* Ni(iPr-amd) adsorbed on Al-terminated NiAl(100), iPr-amd: N,N'-diisopropylacetamidinate: rev-vdW-DF2 largest C-N bond length inside the adsorbate 1.52 Å